Q: What does DFT (r2SCAN) give for CaMgAl (Imma)?
A: The heat of formation is -0.21 eV/atom.

Task: estimate the DFT (PBEsol) result for YScAl<sub>2</sub>N<sub>4</sub> (C2/m).
Answer: heat of formation -1.52 eV/atom

Task: estimate the DFT (r2SCAN) result for Zr3NbSi4 (Pm).
Answer: heat of formation -0.88 eV/atom

Q: What does DFT (PBEsol) give for YZrAs<sub>2</sub> (R-3m)?
A: The heat of formation is -1.39 eV/atom.

Task: estimate the r²SCAN+D3(BJ)-ATM result for SrZnWO<sub>5</sub> (C2/c).
Answer: heat of formation -2.51 eV/atom

Task: estimate the DFT (PBEsol) result for Ba3Ga2WO9 (P-3m1).
Answer: heat of formation -2.53 eV/atom

Task: estimate the hybrid DFT (HSE06) result for Hf2ZrGeO8 (I-4).
Answer: heat of formation -3.14 eV/atom

Task: estimate the SOGGA result for FeSeS (Pmn21).
Answer: heat of formation -0.59 eV/atom

Task: estimate the DFT (PBEsol) result for Ca<sub>4</sub>Se<sub>2</sub>BrCl<sub>3</sub> (Cm).
Answer: heat of formation -2.26 eV/atom

Task: estimate the hybrid DFT (HSE06) result for LaCu<sub>4</sub>In (Cmmm).
Answer: heat of formation -0.25 eV/atom

Task: estimate the DFT (PBEsol) result for Ga<sub>2</sub>SiO<sub>5</sub> (Cmcm).
Answer: heat of formation -2.19 eV/atom

Q: What does hybrid DFT (HSE06) give for MoCuNi2 (I4/mmm)?
A: The heat of formation is 0.25 eV/atom.

Task: estimate the DFT (PBEsol) result for ZrNb<sub>2</sub>C (Cmmm).
Answer: heat of formation -0.41 eV/atom

Task: estimate the DFT (PBEsol) result for K<sub>2</sub>MgZnF<sub>6</sub> (Fm-3m).
Answer: heat of formation -2.93 eV/atom

Task: estimate the DFT (r2SCAN) result for Ba<sub>3</sub>MoO<sub>6</sub> (C2/m).
Answer: heat of formation -2.79 eV/atom

Q: What does rSCAN give for RuSi<sub>4</sub>P<sub>4</sub> (P1) (remark: doubtful: it includes the strain energy of another functional's geometry)?
A: The heat of formation is -0.40 eV/atom.